First-principles data

compound	symmetry	case	method	remark	result
amorphous In-Zn oxide (In:Zn = 5:1)	-	O atom (bonded to 3 In; 3.51 Å from the defect) at interstitial H (charge +1; as a hydroxyl; nearest metals Zn at 2.3 Å, Zn at 2.3 Å, In at 2.5 Å, In at 2.6 Å and In at 2.7 Å)	r2SCAN meta-GGA	such values missed their lab check; a learned potential made the glass; the sign means little, as η is near 1	oxygen-17 quadrupolar coupling C_Q 4.39 MHz; quadrupolar asymmetry parameter ηQ 0.97
gas-phase dissociative electron attachment e⁻ + LaCl3(NMe3) → LaCl2(NMe3)⁻ + Cl	-	-	B2GP-PLYP-D3(BJ)//ωB97X-D3(BJ)	not checked against measurements; a ground state's spin is unsure	thermodynamic energy threshold E_thr at 0 K 5.15 eV
InP (indium phosphide)	F-43m	Ge on P's site at the In core of the 30° Shockley partial, Burgers vector 1/6⟨112⟩, line along ⟨110⟩, glide plane (111), core structure: glide set, with its core atoms paired along the line, one defect per 16.7 Å of line	r2SCAN meta-GGA	this method missed its lab check in Si; includes the potential of a charged line, which depends on the cell	binding energy to the dislocation (positive = attractive) at a Fermi level 0.56 eV above the VBM 0.69 eV; binding energy to the dislocation (positive = attractive) at a Fermi level 1.01 eV above the VBM 0.19 eV
Si(100)-(2×1):H,NH2 with one of each on every dimer and all NH2 along the same edge of the row	-	O atom (in O2Ru; bonded to Ru, and to 2 Si of the surface) of reacted RuO4 (split into ORu (on Si) and 3 × O (on Si)), coverage 0.85 per nm²	PBEsol ΔSCF on r²SCAN+rVV10 geometries	its lab check passed, but had no case like this; other products may be lower	binding energy Eb of the oxygen 1s level with respect to the vacuum level of the surface without adsorbates (calibrated to one measured line) 535.75 eV